Calculated properties

HSE06 on r²SCAN geometries gives an O atom (bonded to 2 In, 1 Ga and 1 Zn; to 2 In and 1 Ga without the defect; 3.36 Å from the defect) at an O vacancy (charge +2; the missing O was bonded to 3 In; nearest metals In at 2.4 Å, In at 2.5 Å, In at 3.0 Å, Zn at 3.1 Å and In at 3.2 Å) in amorphous In-Ga-Zn oxide (In:Ga:Zn = 3:1:1) (remark: such values missed their lab check; a learned potential made the glass) an electric quadrupole coupling constant C_Q of the O-17 nucleus of 4.58 MHz.
r2SCAN gives an O atom (bonded to 1 In and 2 Ga; 2.57 Å from the defect) at an O vacancy holding one H (charge -1; as H on metal; the missing O was bonded to 2 In and 2 Ga; nearest metals In at 1.6 Å, In at 2.0 Å, Ga at 2.2 Å, Ga at 3.0 Å and Ga at 3.3 Å) in amorphous In-Ga oxide (In:Ga = 2:1) (remark: such values missed their lab check; a learned potential made the glass; it may ionize in a larger cell; metals trap two of the electrons, and in HSE06 such forms are almost never as stable as charge +1; includes a lasting rearrangement of the glass) an electric quadrupole coupling constant C_Q of the O-17 nucleus of -4.82 MHz and an electric field gradient asymmetry parameter of 0.88.
HSE06 on r²SCAN geometries predicts that an O atom (bonded to 3 Ga; 3.13 Å from the defect) at interstitial H (charge +1; as a hydroxyl; nearest metals Ga at 2.2 Å, Ga at 2.4 Å, Ga at 2.6 Å, Ga at 3.1 Å and Zn at 3.3 Å) in amorphous ternary oxide containing gallium and zinc in a mole ratio of 2 to 1 (remark: such values missed their lab check; a learned potential made the glass) has an electric quadrupole coupling constant C_Q of the O-17 nucleus of 5.35 MHz.
HSE06 on r²SCAN geometries predicts that an O atom (neighbours Ga at 1.91 Å (which has 4 O), Zn at 2.03 Å (4 O), Ga at 2.13 Å (5 O), Ga at 2.21 Å (5 O); 3.1 Å from the defect) at an O vacancy (charge +2; the missing O was bonded to 2 Ga and 1 Zn; nearest metals Zn at 2.2 Å, Ga at 2.4 Å, Ga at 2.9 Å, Zn at 3.3 Å and Ga at 3.3 Å) in amorphous ternary oxide containing gallium and zinc in a mole ratio of 5 to 1 (remark: such values missed their lab check; a learned potential made the glass; includes a lasting rearrangement of the glass; the sign means little, as η is near 1) has an electric quadrupole coupling constant C_Q of the O-17 nucleus of 2.63 MHz and an electric field gradient asymmetry parameter of 0.95.